1. diamond cubic Si (Fd-3m), Se on Si's site next to interstitial Cl, in its lowest form at each charge: r²SCAN relaxation volume of the defect with charge 0 22.2 Å3, lowest (most negative or least positive) strain derivative of the formation energy among defect orientations, (001) biaxial tension, q = 0 -190 meV/%, (dE_f/dε_∥)_max over orientations, (001) biaxial strain, tension positive, q = 0 -160 meV/%, lowest slope of formation energy vs. tensile strain among defect orientations, uniaxial stress along [110], charge 0 -193 meV/%, dE_f/dε for uniaxial stress ∥ [110] (ε > 0 in tension, q = 0, max. over orientations) 14 meV/%
2. regular Zn atom (as a self-trapping site) near the interface of amorphous Al2O3 on amorphous InGaZn4O7, 3.5 Å into the amorphous InGaZn4O7 from interface 2, at a site bonded to 4 O, Fermi level at the VBM of amorphous InGaZn4O7: HSE (remark: one site in one model; not checked against measurements) formation energy referenced to the neutral as-built site, charge state 0 0.00 eV
3. B-Nb2O5 (C2/c), Be on Nb's site: DD-RSH-CAM (3+/2+) CTL above the VBM 1.65 eV, (3+/2+) CTL below the CBM 3.17 eV, (2+/0) CTL above the VBM 1.79 eV, (2+/0) CTL below the CBM 3.02 eV
4. (0001) surface of β-Si3N4 bearing 6.0 NH2 and 6.0 NH per square nanometer, band of the antisymmetric Si-N stretch of N bonded to Hf and three Si (mixed with the skeletal bend at Si bonded to four N; the higher in wavenumber of 2 such; 4 modes per cell) at the reacting site after the step N-Hf(NH2)(NMe2)2* + NH3 → N-Hf(NH2)2(NMe2)* + HNMe2 (earlier: Hf(NMe2)4 binds at N-H and loses NMe2 as HNMe2, then NH3 replaces the grafted group's NMe2 with NH2, releasing HNMe2), A_cell = 1.5 nm²: r²SCAN+rVV10 (remark: such values missed their lab check in r2SCAN+rVV10; the product may have lower forms) ω_harm (intensity-weighted mean) 949 cm-1, vibrational wavenumber in the harmonic approximation with hydrogen exchanged for deuterium 896 cm-1
5. bare monoclinic-phase HfO2 (-111) substrate, Ta atom (bonded to 5 Cl, and to O of the surface) of intact adsorbed TaCl5, 0.76 nm⁻² coverage: PBEsol ΔSCF on r²SCAN+rVV10 geometries (remark: its lab check passed, but had no case like this; its calibration, in a metal, may not carry over; less sure for a transition metal in a compound) Ta 4f7/2 core-level binding energy (CLBE, from the surface's pre-adsorption vacuum level, aligned to one measured peak) 31.45 eV
6. diamond-structure Ge (Fd-3m) in which V replaces 1.56% of the atoms (N_V = 6.8×10²⁰ cm⁻³), periodic dopants in charge state q = 0, undoped lattice parameters from r2SCAN, w/o SOC, CB edge taken as Ec(L): LAK on r²SCAN geometries (remark: not checked against measurements) rigid-band EV − EF of the undoped host at the same hole density 0.322 eV, electronic density of states at EF from the undoped band structure, held rigid with the same number of valence band holes 3.5e+21 per eV per cm³
7. Si DB with three O nearest neighbours near the Si(001)/SiO2 interface (model #2), 2.6 Å into the amorphous SiO2 from interface 1, total charge 0, reaction: Si• + H2O → Si-OH + H: r²SCAN + transition-state theory with a kT/h prefactor (remark: one path at one site in one model; the bonds that change differ from those named; the products have a lower arrangement; not checked against measurements) zero-point-corrected log10 of the reverse reaction rate in s⁻¹ at 125 °C 2.1, zero-point-corrected log10 of the reverse reaction rate in s⁻¹ at 400 °C 6.8
8. the gas-phase ion-pair formation e⁻ + MnCp(CO)(PH3) → MnCp(PH3)⁻ (as loosely held pieces) + CO⁺ + e⁻: PBE0-D3(BJ)//ωB97X-D3(BJ) (remark: not checked against measurements; a ground state's spin is unsure) thermodynamic energy threshold E_thr at 0 K 14.65 eV
9. AlIr (Pm-3m), vacancy-mediated migration of antimony, occupying the Al lattice site, associated with a missing Al atom: optB86b-vdW on r²SCAN geometries (remark: not checked against measurements; may not be converged with the cell's size) binding energy of the solute–vacancy pair (positive values mean binding) 0.65 eV
10. w-aluminum nitride, B_Al-S_N pair, charge +1, atom: S with 1 B at 2.06 Å and 3 Al at 2.23 to 2.26 Å, part of the defect: HSE06 ΔSCF on r²SCAN geometries (remark: such values missed their lab check, which had only other elements) ΔEB(S 2p) relative to S_N (q = +1) -0.13 eV
11. substrate-free film of 7 cation layers cut parallel to (0001) from a wurtzite-type ZnO crystal (P63mc), p(2×2), +P face capped with 2 OH⁻ and −P face with 2 H⁺, 1 Mg on Zn sites per 36 Å², dopants in the top cation layer of the −P face: one-shot HSE06 on r²SCAN+rVV10 orbitals and geometries (remark: not checked against measurements; sensitive to the arrangement of H; the k-mesh can miss a band edge) ionisation energy of the positively polarised face 5.31 eV, ionization energy of the negative polar surface 5.64 eV, electron affinity (positive polarization face) 2.70 eV, electron affinity E_vac − EC on the side with negative bound polarization charge 3.02 eV, calculated Eg (counting any surface states) 2.62 eV
12. gas-phase ligand-exchange reaction WBr5 + TiCl4 → WBr4Cl + TiBrCl3: ωB97X-D3(BJ) length of the newly formed W–Cl bond in the first product 2.21 angstrom, Mayer bond order (MBO) of the newly formed W–Cl bond in the first product 1.25, Hirshfeld atomic charge of tungsten in product 1 0.41 e, d(Ti–Br) of the new bond in the second product 2.30 angstrom, Mayer's bond order for the new titanium-bromine bond in the second-listed product 1.21, Hirshfeld charge at the Ti center of the second product 0.39 e
13. α-cristobalite SiO2(101) with 4.9 single silanols per nm², C atom (in C13H17O4Zr; bonded to H, O and 2 C; one of 2 alike) of the adsorbed product of the step O-Zr(MeCp)2(OMe)* + O3 → O-Zr(MeCp)(OMe)(MeCpO3)* (earlier: Zr(MeCp)2Me(OMe) binds at O-H and loses Me as CH4), coverage 0.61 per nm²: PBEsol ΔSCF on r²SCAN+rVV10 geometries (remark: its lab check passed, but had no case like this; the product may have lower forms) C 1s core-level binding energy (CLBE, from the surface's pre-adsorption vacuum level, aligned to one measured peak) 292.17 eV
14. the reaction Al(acac)I2* → AlI2* + acac* on Al-terminated Ni2Al3(10-11), acac: acetylacetonate: harmonic transition-state theory on optB88-vdW//rev-vdW-DF2 (remark: the same calculation in rev-vdW-DF2 missed its lab check on barriers; DFT didn't follow the whole path) log₁₀ of the forward rate constant kf (s⁻¹) at 200 °C 6.4, log₁₀ of the forward rate constant kf (s⁻¹) at 300 °C 7.6, log₁₀ of the forward rate constant kf (s⁻¹) at 400 °C 8.5, log10 kb (s⁻¹ per site, unit coverages) at 300 °C 7.3, log10 of the probability of reaction per surface impingement from the gas at 300 °C 0.0
15. bare 4H-SiC(11-20), C atom (in CH3In; bonded to 3 H and In) of reacted InMe3 (split into CH3In (on C and Si), CH3 (on Si) and CH3 (on C)), coverage 0.93 per nm²: HSE06 ΔSCF on r²SCAN+rVV10 geometries (remark: not checked against measurements; other products may be lower) C 1s BE shift relative to C coordinated to 3 H and one In in trimethylindium (TMI) vapor -0.51 eV
16. ruthenium metal (Fm-3m), relaxed [111] tensile loading at a fixed hydrostatic pressure of 4 GPa, with the pressurized crystal as the stress and strain reference: r²SCAN true stress at 1% elongation 6.19 GPa, true stress at 2.5% elongation 14.9 GPa
17. clean anatase-TiO2(101) slab, C atom (in C6H14N; bonded to H, N and 2 C; C-N 1.47 Å, C-C 1.53 to 1.54 Å) of the adsorbed product of the step SiH3* → SiH2* + H* (earlier: SiH3(NiPr2) dissociates at its bond to NiPr2), 0.86 nm⁻² coverage: PBEsol ΔSCF on r²SCAN+rVV10 geometries (remark: its lab check passed, but had no case like this; the product may have lower forms) C 1s core-level binding energy (CLBE, from the surface's pre-adsorption vacuum level, aligned to one measured peak) 290.82 eV
18. the reaction H2* → 2 H* on Mo(110) precovered with 2.3 acac per nm², 1.75 nm² cell, acac: acetylacetonate: optB88-vdW//rev-vdW-DF2 (remark: the same calculation in rev-vdW-DF2 missed its lab check on clean surfaces' barriers; the layer has a lower arrangement that the search missed; the top lies below the separated reactants or products) energy barrier for the surface reaction from the adsorbed initial state -0.03 eV, reverse activation barrier from the separately adsorbed products 0.77 eV, TS energy vs. gas-phase reactant -0.26 eV
19. magnesium-doped wurtzite ZnS (50% of cation sites), zero external stress, random alloy modelled by one Zn24Mg24S48 SQS: HSE (remark: not checked against measurements) squared thickness-mode coupling factor k_t² 2.1 %
20. BN (F-43m), Si on B's site next to a vacancy of B, in its lowest form at each charge: HSE (remark: not checked against measurements) minimum eigenvalue of the elastic dipole tensor P(q = -1), electron chemical potential at the VBM (positive for a defect that expands the host) 12.7 eV, median eigenvalue of Pij for q = -1 and EF = Ev (positive = lattice expansion) 23.9 eV, largest elastic dipole eigenvalue at charge -1, Fermi energy at the valence-band maximum (positive if the lattice expands) 24.8 eV
21. single C adatom on clean NiAl(110): r²SCAN+rVV10 distance to the closest Ni atom at the energetically most favorable site 1.81 angstrom, adatom z coordinate at its ground-state site, with the clean surface's topmost atom at z = 0 0.32 angstrom, Bader partial charge at the energetically preferred site -1.98 e, absolute value of the Hirshfeld-projected spin moment on the adatom, most stable site 0.00 μB
22. gas-phase reaction between RhH(CO)4 and atomic O yielding Rh(CO)4 and OH by abstraction: transition-state theory with Eckart tunneling on PW6B95-D3(BJ)//ωB97X-D3(BJ) (remark: not checked against measurements; a lower saddle may exist; overstated, as the saddle lies below the reactants) common logarithm of the high-pressure limiting rate coefficient in cm³ molecule⁻¹ s⁻¹ at 100 °C -10.2, common logarithm of the high-pressure limiting rate coefficient in cm³ molecule⁻¹ s⁻¹ at 200 °C -10.4, common logarithm of the high-pressure limiting rate coefficient in cm³ molecule⁻¹ s⁻¹ at 300 °C -10.5, common logarithm of the high-pressure limiting rate coefficient in cm³ molecule⁻¹ s⁻¹ at 400 °C -10.5
23. alpha-aluminium oxide, Ge_Al-Hf_Al pair, charge -1, spin 1/2, about C3 symmetry, nucleus: Ge with 3 O at 2.01 Å, part of the defect and with the most spin: HSE (remark: the isotropic part lacks core polarization) ⁷³Ge principal hyperfine coupling constant of smallest magnitude -137 MHz, intermediate-magnitude principal value of the ⁷³Ge hyperfine tensor -137 MHz, principal component of A(⁷³Ge) with the largest absolute value -229 MHz
24. amorphous oxide with a metal composition of In:Ga:Zn = 10:1:1, In atom (bonded to 6 O and 1 H; to 6 O without the defect; 1.96 Å from the defect) at interstitial H (charge -1; as H on metal; nearest metals In at 1.7 Å, In at 2.0 Å, In at 3.1 Å, In at 3.5 Å and Ga at 3.7 Å): r²SCAN (remark: not checked against measurements; a learned potential made the glass; usually not the lowest form at this charge; without the cell's charged background, about 0.2 eV higher per unit of positive charge; with the core hole its sign may differ) ΔEB(In 1s, initial state) with respect to the pristine-film In average -0.43 eV, initial-state chemical shift of the In 1s XPS binding energy from the same atom's defect-free value -0.08 eV
25. cubic gallium(III) arsenide, Pt_Ga defect, q = +1, without phonon-carrier scattering: r²SCAN + T-matrix and Boltzmann transport (remark: this method missed its lab check on dopants that give free carriers; the defect's scattering is probably a little low; rough, as its electronic state depends on the k-points; rough, as its distortion may be an artifact of one k-point; sensitive to a small gap between the defect's levels) κ_lat(300 K) at a defect concentration of 1×10¹⁷ cm⁻³ 42.0 W m-1 K-1, phonon thermal conductivity at 300 K and a defect density of 1 × 10¹⁸ cm⁻³ 38.9 W m-1 K-1, lattice thermal conductivity at 300 K for a defect concentration of 1 × 10¹⁹ cm⁻³ 28.9 W m-1 K-1, phononic thermal conductivity at 300 K with 1 × 10²⁰ defects per cubic centimeter 13.1 W m-1 K-1, 300 K lattice thermal conductivity at a defect density of 1E21 cm-3 3.43 W m-1 K-1
26. surface reaction SiBrN(CH3)2(a) → N(CH3)2(a) + SiBr(a) on ZrSi2(021) terminated by Si (cell with c < a < b): harmonic transition-state theory on r²SCAN+rVV10//rev-vdW-DF2 (remark: the same calculation in rev-vdW-DF2 missed its lab check on barriers) log₁₀ of the forward rate constant kf (s⁻¹) at 200 °C 6.6, log₁₀ of the forward rate constant kf (s⁻¹) at 300 °C 7.6, log₁₀ of the forward rate constant kf (s⁻¹) at 400 °C 8.2, log10 kb (s⁻¹ per site, unit coverages) at 300 °C 1.9
27. amorphous Ga-Zn-O with Ga:Zn = 1:1, Zn atom (bonded to 3 O; 2.98 Å from the defect) at an O vacancy (charge +2; the missing O was bonded to 2 Ga and 1 Zn; nearest metals Ga at 3.0 Å, Zn at 3.0 Å, Ga at 3.0 Å, Ga at 3.0 Å and Ga at 3.7 Å): r²SCAN (remark: such values missed their lab check; a learned potential made the glass; includes a lasting rearrangement of the glass) ⁶⁷Zn quadrupolar coupling constant C_Q 44.0 MHz, electric field gradient asymmetry parameter 0.21
28. β-Ga2O3 (C2/m), Li on Ga's site next to a vacancy of O, on the Ga site with 4 O neighbours at a mean 1.84 Å and the O site with 3 Ga neighbours at a mean 1.91 Å, net spin 1 μB at charge +1 and 0 μB at charge 0: HSE (+/0) CTL above the VBM 0.97 eV, donor ionization energy (+/0) 3.23 eV
29. (110) ZnF2, ligand transfer F* + AlCl(CH3)2 → CH3* + AlFCl(CH3), which hands CH3 to a top Zn atom (originally bonded to 5 F), A = 1.65 nm² per surface cell: RPBE//r²SCAN+rVV10 (remark: not checked against measurements) lowest bound-state energy found, referenced to the separated reactants -1.00 eV, ΔE from the most strongly bound state found to the isolated products 1.26 eV
30. [Co(C7H3NO4)(H2O)3]⁰(aq), distorted octahedral, quartet, ligand bound by 2 carboxyl O and 1 ring N; ligand, in any protonation state: dipicolinate: ωB97M-V/SMD//B3LYP-D4 with no outer waters IAO charge on Co 1.41 e, intrinsic atomic orbital charge on the dipicolinate ligand -1.66 e, mean net charge per inner-sphere water molecule in the intrinsic atomic orbital basis 0.08 e, partial charge on the most positive H atom from intrinsic atomic orbital analysis 0.437 e, Co atomic spin density 2.77
31. interstitial C atom in the vicinity of the SiO2/Si3N4 interface, 1.3 Å into the amorphous SiO2 from interface 2, bonded to 1 N + 1 O + 1 Si at charge +2, bonded to 1 O + 2 Si at charge -2: HSE (remark: one site in one model; the defect moves or rebonds away from this site; its depth differs with its charge; this method missed its lab check) defect effective U parameter centered on charge state +1 -1.09 eV, defect effective U parameter centered on charge state 0 3.27 eV
32. reaction Rh(acac)(CO)2(g) → Rh(s) + CH2C(OH)CHCO(g) + 1/2 C2H2(g) + 2 CO(g) + H2(g), acac: acetylacetonate: CCSD(T) with measured sublimation enthalpies 298 K reaction enthalpy 3.96 eV